First-principles data

We ran r2SCAN on Cu4SnS4 (Pnma) and found that its DOS at the Fermi level is 0.006 per eV per atom.

When Ti2W4Al3C3 (C2/c) is calculated with r2SCAN, the DOS at the Fermi level is 0.41 per eV per atom.

When Ag5Au6Zn (C2/m) is calculated with r2SCAN, the DOS at the Fermi level is 0.29 per eV per atom.

When SrMnAl4 (Pmma) is calculated with r2SCAN, the DOS at the Fermi level is 0.37 per eV per atom.